Simulation summary

* pristine Ru(0001) against a methylated amorphous SiO2 model of SiOCH bearing 2.8 Si-CH3 and 1.4 OH groups per nm², initial uptake of tricarbonyl(trimethylenemethane)ruthenium after the inhibitor pentanenitrile (100 Pa; a layer with a one-molecule gap in each cell wherever it stays), gas-phase precursor at a pressure of 10 Pa: transition-state theory on optB88-vdW//r²SCAN+rVV10 (no better than guessing on published processes) (remark: r2SCAN+rVV10 missed its lab check on sticking probabilities; first steps on ideal surfaces, not a film's selectivity; one patch of a glass that a learned potential made; the limits are for a further step that takes 1 s or no time; the slab may have a lower form; this approach missed its lab check on selectivity; uptake on Ru(0001) may be too high; uptake on SiOCH may be too low) lower bound on log10(r_uptake on Ru(0001) / r_uptake on SiOCH) at 350 °C 7.0, upper bound on log10 of the uptake-rate ratio, Ru(0001) to SiOCH, at 350 °C 10.5